Computed values

Formula; Symmetry; Case; Functional; Remark; Result
HfO2 in the tetragonal P42/nmc phase with 3.12% silicon substitution on the cation sublattice; -; unstressed, disorder represented by a single Hf31SiO64 quasirandom cell; DFT (LDA); not checked against measurements; "minimum pseudocubic lattice parameter 4.999 Å; middle pseudocubic lattice parameter 4.999 Å; longest edge of the pseudocubic cell 5.090 Å"
monoclinic HfO2; -; W_Hf, charge +1, spin 1/2, about C1 symmetry, nucleus: O with 1 W at 1.91 Å and 2 Hf at 2.15 to 2.19 Å, 1.91 Å from the atom with the most spin; hybrid DFT (HSE06); -; "principal component of A(¹⁷O) with the smallest absolute value 6.69 MHz; oxygen-17 hyperfine interaction tensor eigenvalue with the middle absolute value -8.49 MHz; largest-magnitude principal value of the ¹⁷O hyperfine tensor 12.8 MHz; core-polarisation term of the isotropic ¹⁷O HFCC 0.75 MHz"
Cu_2 on single-layer MoS2; -; lowest-lying isomer found, unreacted with the support; HSE06+D3(BJ)//r2SCAN+rVV10; the same calculation in r2SCAN+rVV10 missed its lab check; "cluster binding energy per atom vs. separated adatoms on the surface (positive = bound) 0.23 eV; energy cost of splitting off one atom as an isolated adatom 0.46 eV; Eb/n relative to isolated gas-phase atoms (positive = bound) 1.69 eV"
cubic Cu; Fm-3m; open [11-2] step on the (111) surface, vicinal (465), 12.6 Å terraces, step height 1 ML, no reconstruction, avg. over Cu sites with CN = 9 for r_cut = 3.03 Å; DFT-PBEsol; -; "z − z_bulk (z along the outward normal of the vicinal surface) -0.03 Å; mean bond strain with respect to the bulk crystal -0.5 %; occupied d-band center relative to the Fermi level -2.59 eV"